## ScZrRuIn(110) surface (P4mm), 6.8 Å thick
DFT-PBEsol results
work function Φ: 4.1 eV

## Ti2TaMo2 (R-3m), (0001) surface, 4.6 Å film
SCAN+rVV10 results
work function Φ: 3.8 eV

## Hf4O, (010) film, about 14 Å thick
HSE12s results
remark: doubtful: this k-mesh is coarse for a metal
work function Φ: 3.4 eV

## Pd8GaTe2 (P-1), (001) surface, 12.7 Å film
DFT-HSE06 results
remark: doubtful: the cells may differ in a second way, such as a distortion that only some of them made, so their differences needn't come from the stated change
work function Φ: 4.8 eV

## Sr$_2$AgAl(010) surface (P2$_1$/m), 9.3 Å thick
TM results
work function Φ: 2.8 eV

## YCu2As2 (P-3m1), (11-20) surface, 6.0 Å film
r²SCAN+SOC results
work function Φ: 4.4 eV

## CrRu$_2$(001) surface (C2/m), 6.0 Å thick
DFT (LDA) results
work function Φ: 5.0 eV

## Heusler NbNi$_2$Sn(110) surface, 8.7 Å thick
DFT-r2SCAN results
work function Φ: 4.6 eV

## TaVCrC$_2$(11$\bar{2}$0) surface (R3m), 4.5 Å thick
DFT-HSE06 results
work function Φ: 3.8 eV

## MnPt$_3$(0001) surface (P6$_3$/mmc), 9.0 Å thick
DFT-r2SCAN results
work function Φ: 5.2 eV

## ScGe$_2$(100) surface (Cmcm), 7.7 Å thick
DFT-PBEsol results
work function Φ: 3.3 eV

## Rh$_3$In(100) surface (Pmmn), 9.0 Å thick
rMS-RPBEl results
work function Φ: 4.6 eV

## Rh$_3$Sn$_4$, (100) surface slab, around 12 Å in thickness
WC results
work function Φ: 4.0 eV

## NbW3Mo6 (P21/m), (010) surface, 8.9 Å film
rev-vdW-DF2 results
work function Φ: 5.0 eV

## BaSn$_3$, (0001) surface slab, around 8 Å in thickness
rVV10 results
work function Φ: 3.7 eV

## MgY2Sc, (110) film, about 7 Å thick
DFT-HSE06 results
work function Φ: 3.0 eV

## LaIrAl$_2$(001) surface (Cmcm), 7.3 Å thick
vdW-DF-C09 results
work function Φ: 3.6 eV

## MnPd$_4$(110) surface (I4/m), 4.3 Å thick
DFT-PBEsol results
remark: not the ground state
work function Φ: 4.9 eV

## Co4Pt3Pd2Ni (P4/mmm), (110) surface, 5.6 Å film
DFT-r2SCAN results
work function Φ: 4.9 eV

## Pt$_5$Cu$_2$Ga(100) surface (Pbam), 8.1 Å thick
DFT-r2SCAN results
work function Φ: 5.0 eV

## Pd7Ag2, (10-11) film, about 11 Å thick ({311} on the underlying cubic axes), with Au for the outermost Ag
DFT-HSE06 results
work function Φ: 5.1 eV

## Pt8Sn (I4/mmm), (001) surface, 7.9 Å film
DFT-HSE06 results
work function Φ: 5.3 eV

## Y$_2$RuNi(110) surface (P4/mmm), 7.1 Å thick
DFT-HSE06 results
work function Φ: 3.6 eV

## Zr$_6$Ga$_2$Al, (10$\bar{1}$0) surface slab, ≈13-Å-thick layer, indices in the ordered crystal's lattice basis
DFT-r2SCAN results
work function Φ: 3.7 eV